DFT results

The (100) face of tetragonal LaCuAl3 in No. 107 was studied in r²SCAN, where its E_surf equals 1.36 J/m^2.
Within r²SCAN, the (12-32) face of rhombohedral Na12BiNb3O16 in No. 160 (remark: may be polar) is found to have an E_surf of 0.74 J/m^2.
Within r²SCAN, the (10-11) face of rhombohedral LiCuSi2B12 in No. 160 is found to have an E_surf of 1.67 J/m^2.
The (01-12) face of trigonal ZrMo3O8 in No. 164 was studied in r²SCAN, where its E_surf equals 1.91 J/m^2.
The (011) surface of Rb2AgVTe4 in Fddd was studied in r2SCAN+rVV10, where its E_surf equals 0.20 J/m^2.
The (010) face of monoclinic Zr3H5 in No. 12 was studied in r²SCAN, where its E_surf equals 1.52 J/m^2.
Within r²SCAN, the (110) surface of ScNi4Ge in F-43m (no spin) is found to have an E_surf of 1.72 J/m^2.
Within r²SCAN, the (10-1) surface of TlLa16Ir15O48 in P-1 (remark: may be polar) is found to have an E_surf of 1.37 J/m^2.
The (100) face of manganochromite (MnCr2O4) (another cut) was studied in r2SCAN+U (remark: may be polar), where its E_surf equals 2.03 J/m^2.
The (0001) face of rhombohedral Zr3Ge2C2 in No. 166 was studied in r²SCAN, where its E_surf equals 0.70 J/m^2.
The (10-13) face of hexagonal TiBeSi in No. 194 was studied in r²SCAN, where its E_surf equals 2.09 J/m^2.
The (103) face of tetragonal NaCu2AsS4 in No. 121 was studied in r2SCAN+rVV10, where its E_surf equals 0.49 J/m^2.